DFT results

- V10BaO17 in C2/c, no. 15: r2SCAN+U bulk modulus divided by modulus of rigidity 1.96, longitudinal wave velocity 7.66 km s⁻¹, transverse elastic wave velocity vt 4.22 km s⁻¹, mean acoustic wave velocity 4.71 km s⁻¹, Debye characteristic temperature 633 K, theoretical minimum κL 1.8 W m-1 K-1
- Na2MgC2O6 in R-3, no. 148: DFT-r2SCAN bulk modulus divided by modulus of rigidity 1.84, longitudinal wave velocity 6.89 km s⁻¹, transverse elastic wave velocity vt 3.87 km s⁻¹, mean acoustic wave velocity 4.30 km s⁻¹, Debye characteristic temperature 588 K, theoretical minimum κL 1.7 W m-1 K-1